Simulation summary

compound & space group & system & theory & remark & ΔE_f [eV] \\
\hline
BaSrTa2O7 (barium strontium tantalum oxide) & Immm & neutral vacant tantalum site, Ta-rich & r2SCAN meta-GGA & - & 15.63 \\
Mn4Al11 & P-1 & neutral Mn vacancy, site 2i at 0.32 0.86 0.6, Mn-rich & r2SCAN meta-GGA & - & 1.61 \\
Ir3Si2 (iridium silicide) & P-3m1 & neutral vacant silicon site, Si-rich & r2SCAN meta-GGA & - & 3.55 \\
calcium pyrovanadate (Ca2V2O7) & P-1 & neutral vacant vanadium site, V-rich chemical potentials, position 2i, (x, y, z) = (0.22, 0.95, 0.34) & r2SCAN meta-GGA & - & 11.45 \\
distrontium copper trioxide (Sr2CuO3) & Immm & neutral vacant oxygen site, oxygen-rich environment, lattice site 2d at (x, y, z) = (0.5, 0, 0.5) & r2SCAN meta-GGA & - & 2.79 \\
NbPtSi (niobium platinum silicide) & Pnma & neutral vacant platinum site, Pt-rich & r2SCAN meta-GGA & - & 1.99 \\
orthorhombic copper metagermanate & - & neutral vacant copper site, Cu-rich & r2SCAN+rVV10 & - & 3.53 \\
Sr3NiRhO6 & R-3c & neutral Sr vacancy, Sr-rich & r2SCAN+U & - & 6.87 \\
Pd2ZrIn & Fm-3m & neutral Pd vacancy, Pd-rich & r2SCAN meta-GGA & - & 1.40 \\
YAl2Ge2 & P-3m1 & neutral Ge vacancy, Ge-rich & r2SCAN meta-GGA & - & 1.24 \\
Sc2WO6 (scandium tungsten oxide) & P42/mnm & neutral vacant oxygen site, oxygen-rich environment, lattice site 4f at (x, y, z) = (0.29, 0.29, 0) & r2SCAN meta-GGA & - & 6.03 \\
ordered InAs0.5P0.5 & I-42d & neutral vacant phosphorus site, P-rich & r2SCAN+rVV10 & - & 2.88 \\
HP2-silicon(IV) sulfide & P21/c & neutral vacant silicon site, Wyckoff 4e, x = 0.37, y = 0.13, z = 0.0, silicon-rich growth conditions & r2SCAN meta-GGA & - & 4.10 \\
ScIr3B4 & P63/m & neutral Ir vacancy, Ir-rich & r2SCAN meta-GGA & - & 3.36 \\
ordered ZnTe0.5Se0.5 & P3m1 & neutral vacant selenium site, Se-rich & r2SCAN+rVV10 & - & 3.90 \\
Mg2VO4 (magnesium vanadium oxide) & I41/amd & neutral vacant oxygen site, O-rich & r2SCAN+U & - & 5.76 \\
1T-zirconium(IV) telluride & P-3m1 & neutral vacant zirconium site, Zr-rich & r2SCAN+rVV10 & - & 5.08 \\
trimagnesium dinitride (Mg3N2) & Ia-3 & neutral vacant nitrogen site, under N-rich growth conditions, 8a site at x = 0, y = 0, z = 0 & r2SCAN meta-GGA & - & 3.86 \\
SrGeTeO6 & P312 & neutral vacant germanium site, Ge-rich & r2SCAN meta-GGA & - & 10.46 \\
VRhAs (vanadium rhodium arsenide) & Pnma & neutral vacant arsenic site, As-rich & r2SCAN meta-GGA & ends as Rh on As's site beside a vacancy of Rh & 3.37 \\
C15 YIr2 & - & neutral vacant yttrium site, Y-rich & r2SCAN meta-GGA & - & 3.46 \\
intermetallic MgCuAl4 & Cmcm & neutral vacant aluminum site, Wyckoff position 4c at (0, 0.57, 0.25), Al-rich limit & r2SCAN meta-GGA & - & 0.74 \\
YTe3 & Cmcm & neutral Te vacancy, site 4c at 0 0.93 0.25, Te-rich & r2SCAN+rVV10 & - & 0.47 \\
Li2PtH2 & Immm & neutral Pt vacancy, Pt-rich & r2SCAN meta-GGA & - & 1.78 \\
pyrochlore Sc2Si2O7 & Fd-3m & neutral Sc vacancy, Sc-rich & r2SCAN meta-GGA & - & 13.18 \\
AgCuIn2S4 & I-4 & neutral Cu vacancy, Cu-rich & r2SCAN meta-GGA & - & 0.82 \\
K2NiF4-type Sr2VO4 & - & neutral vacant oxygen site, Wyckoff position 4c at (0, 0.5, 0), O-rich limit & r2SCAN+U & - & 4.81 \\
Sr2Zn2As3 (strontium zinc arsenide) & C2/m & neutral vacant arsenic site, As-rich chemical potentials, position 4i, (x, y, z) = (0.43, 0, 0.38) & r2SCAN meta-GGA & - & 1.76 \\
intermetallic Zr3Pd4 & R-3 & neutral vacant zirconium site, Zr-rich & r2SCAN meta-GGA & - & 2.36 \\
SrSb2 (strontium antimonide) & P21/m & neutral vacant strontium site, Sr-rich & r2SCAN+rVV10 & - & 3.12 \\
YRuSi & Pnma & neutral Ru vacancy, Ru-rich & r2SCAN meta-GGA & - & 1.47 \\
monoclinic zinc metasilicate pyroxene & - & neutral vacant oxygen site, Wyckoff position 8f (0.12, 0.26, 0.13), in the O-rich limit & r2SCAN meta-GGA & - & 5.21 \\